A (10-10)-oriented film of Nb<sub>6</sub>CN<sub>2</sub> (approximately 9 Å thick, indexed in the ordered unit cell, with Ti on the outermost Nb sites) was studied in DFT-HSE06, where its average DOS within approximately ±0.2 eV of the Fermi level equals 0.282 states/eV per atom.
Within r2SCAN+rVV10, F substituting for N (next to 6 Hf) in Hf3ZrN2 (space group P-3m1) (1 in 12) is found to have an average DOS within approximately ±0.4 eV of the Fermi level of 0.567 states/eV per atom.
Within HISS, a (100) film of CaCo2Si2 (about 10 Å thick, with Pd for the outermost Co) is found to have a work function of 4.03 eV.
A neutral Ti-on-Hf antisite in HfTiGe (space group P4/nmm) (24-atom cell) was studied in LAK, where its average DOS within approximately ±0.4 eV of the Fermi level equals 0.726 states/eV per atom.
The point defect V<sub>Ag</sub><sup>×</sup> (site 2 of 2) in monoclinic AgS<sub>2</sub> (space group Cc) (sulfur-rich, 36 atoms/cell) was studied in r2SCAN+D4, where its E<sub>f</sub> equals 0.90 eV.
The (100) surface of VNiGe (space group P21/m) (10.9 Å film) was studied in DFT (LDA), where its work function equals 4.42 eV.
Within DFT-r2SCAN, cubic ScIrCoIn(1 1 0) surface (space group F-43m) (d<sub>slab</sub> = 4.4 Å) is found to have a spin polarization near the Fermi level of -49.20 % and a highest spin magnetic moment among all atomic sites of 1.705 μ_B.
monoclinic YPdGe<sub>2</sub> (space group P2<sub>1</sub>/m) was studied in DFT-HSE06, where its average DOS within approximately ±0.2 eV of the Fermi level equals 0.265 states/eV per atom.